Computed values

crystal, method, remark, result
crystalline TiN on amorphous HfSiO4 with 2 O/nm² between them, r2SCAN with HSE06 band edges, a learned potential made the glass; doubtful, hole barrier 3.939 eV
ZnS0.625Se0.0625Te0.3125/Hg0.125Mg0.875S on GaAs(001), HSE06+SOC, -, electron barrier from the first layer into the second -0.222 eV; hole barrier from the first layer into the second 1.498 eV; computed first layer's gap 2.139 eV; computed second layer's gap 3.415 eV
Im-3m Ta(110) on top of F-43m YNiSb(110), r2SCAN+rVV10, this method failed a lab check: work of separation, work of separation 3.38 J/m²
P3121 GeO2(10-11)/P2/c ScNbO4(010) heterostructure, r2SCAN+rVV10 with HSE06 band edges, -, valence offset (film less substrate) -0.34 eV; conduction offset (film less substrate) -0.04 eV
β-Al1.25In0.5Ga0.25O3/β-Ga1.75Al0.25O3 interface on a (001) β-Al1.25In0.5Ga0.25O3 substrate, a dielectric-dependent hybrid+SOC, -, electron barrier from the first layer into the second -0.257 eV; computed first layer's gap 5.581 eV; computed second layer's gap 5.146 eV
V3Pd/CdZnTe2(001) Schottky junction, r2SCAN, -, interface energy 0.90 J/m²
P42/mnm ZnSb2O6(100) with a P6/mmm NbAu2(10-11) overlayer, r2SCAN+rVV10 with HSE06 band edges, this method failed a lab check: a barrier's change between two metals on one substrate, electron barrier -0.45 eV; hole barrier 3.26 eV
amorphous Al2O3–Hf3Re interface, r2SCAN, a learned potential made the glass, work function of the parted electrode 3.400 eV; unrelaxed work of separation 3.433 J/m²